Computed values

r2SCAN+rVV10 predicts that S_Se in ordered Ga1.5Al0.5Se0.5Te2.5 (space group Cm) (1 of 5 replaced) (remark: doubtful: it includes the strain energy of another functional's geometry) has a substitutional energy of -0.22 eV.
LDA predicts that Pb_Sn (site 5 of 7) in BiSn7Ni6 (space group Pm) (1 of 14 replaced) (remark: doubtful: it includes the strain energy of another functional's geometry) has a substitutional energy of 0.76 eV.
mBEEF predicts that Mg_Sn in D019 SnTi3 (1 of 6 replaced) has a substitutional energy of 1.87 eV.
PET-OMat-S (machine-learned potential) gives Sb_Ge (site 2 of 3) in Ge5Te6 (space group C2/m) (1 of 15 replaced) (remark: doubtful: it includes the strain energy of another functional's geometry) a substitutional energy of -0.31 eV.